DFT results

Q: What does DFT (PBE) give for Na₂LiN₃C₃O₃ (Cm) (remark: doubtful: the cell and its end members may not have kept one structure)?
A: The excess enthalpy over a mechanical mixture of R3m NaNCO and R3m LiNCO is 3.542 meV per atom.